compound	symmetry	case	lab value	functional	result
Lu5MgAl5SiO18	P-1	-	-	r2SCAN meta-GGA	bulk modulus 221 GPa
Cd3I5	C2/m	neutral vacant Cd site, μ_Cd at the Cd-rich limit	-	r2SCAN+rVV10	defect formation energy 0.77 eV
ScGaO3 (100) surface	C2/m	-	-	r2SCAN+rVV10	surface energy 0.86 J/m2
TbMgAlTe4	Pnma	-	-	r2SCAN+rVV10	density 5.28 g/cm³; energy above competing phases 22 meV/atom
BaSrRu2Rh2As4	P-4m2	-	-	r2SCAN meta-GGA	bulk modulus 87 GPa
Na2BiNbO6	R3	-	-	r2SCAN meta-GGA	volume 13.6 Å³/atom
Mg8SbP3N12	Cm	-	-	r2SCAN+rVV10	bulk modulus 150 GPa
Cu2Zn3Br8	P-4	-	-	r2SCAN+rVV10	volume 26.9 Å³/atom
Ba3Zr2S7	C2/m	-	-	r2SCAN+rVV10	net moment 0.00 μB/atom
Pt3Te2	R32	(10-11) surface, slab: large	-	BEEF-vdW, on RPBE's structures	adsorption energy of H by BEEF-vdW 0.04 eV; adsorption energy of OOH by BEEF-vdW 3.71 eV; adsorption energy of H less that of OOH by BEEF-vdW -3.68 eV
lanthanum pyrosilicate (La2Si2O7)	C2/m	-	La2Si2O7 (monoclinic, P21/c): density = 4.85 g/cm³	r2SCAN meta-GGA	density 4.58 g/cm³; energy above competing phases 62 meV/atom; cohesive energy 6.80 eV/atom
Lu12Zr10GeSiO42 (310) surface	Cm	-	-	r2SCAN meta-GGA	surface energy 1.29 J/m2
KSr3N8	P4/nmm	-	-	r2SCAN+rVV10	density 3.66 g/cm³; cohesive energy 4.36 eV/atom; states at Fermi level 0.255 per eV per atom
LiPt2Al	I4/mmm	(112) surface	-	RPBE	adsorption energy of O by RPBE 0.13 eV; adsorption energy of CO by RPBE -1.32 eV; adsorption energy of O less that of CO by RPBE 1.44 eV
(NH4)3NaSn4F12	P1	-	-	r2SCAN meta-GGA	net moment 0.00 μB/atom
LiCdAlTe3	C2221	-	-	HSE06 hybrid DFT	calculated band gap 2.68 eV
2H Cu3Al martensite	-	-	-	r2SCAN meta-GGA	bulk modulus 152 GPa
hexagonal YGaO3 (10-10) surface	P63cm	-	-	r2SCAN meta-GGA	surface energy 1.10 J/m2
BaAu2O4	Pnma	-	-	HSE06 hybrid DFT	calculated band gap 3.24 eV
HfZr3CN3	Pm-3m	-	-	r2SCAN meta-GGA	net moment 0.00 μB/atom
Cu2As	P4/nmm	-	-	r2SCAN meta-GGA	net moment 0.00 μB/atom
zinc titanium nitride (ZnTiN2)	P21	-	-	r2SCAN+rVV10	density 4.92 g/cm³; energy above competing phases 27 meV/atom; cohesive energy 5.13 eV/atom
KCa2W2ReO12	C2/c	-	-	r2SCAN meta-GGA	mean surface energy of the equilibrium shape 0.34 J/m²; share of the equilibrium shape on its main form of face 55 %; flatness of the equilibrium shape 2.62; elongation of the equilibrium shape 1.03; sphericity of the equilibrium shape 0.78; formation energy of a 5 nm particle -2.539 eV per atom
Li2Y14IrO14I18Cl	P-1	-	-	HSE06 hybrid DFT	calculated band gap 2.17 eV
Ra2Ba2O(O2)3	Pmma	-	-	HSE06 hybrid DFT	calculated band gap 3.33 eV
SbO(PO4)	C2/c	-	-	r2SCAN meta-GGA	bulk modulus 101 GPa
2-manganese tetraphosphide	-	-	MnP4 (monoclinic 8-layer (8L), C2/c): band gap = 0.28 eV (single crystal, thermal gap, twice the resistivity activation energy, resistivity vs temperature)	HSE06 hybrid DFT	calculated band gap 1.54 eV
Be2GeTe4	P-42c	-	-	r2SCAN+rVV10	energy of formation -0.24 eV/atom
Si39C41	Pm	-	-	r2SCAN meta-GGA	energy of formation -0.25 eV/atom
Lu2SnO (150) surface	Cmcm	-	-	r2SCAN meta-GGA	work function 3.35 eV
MoRe2Al6	C222	-	-	r2SCAN meta-GGA	volume 14.6 Å³/atom
CdBe3Se4	Pmn21	-	-	r2SCAN+rVV10	bulk modulus 73 GPa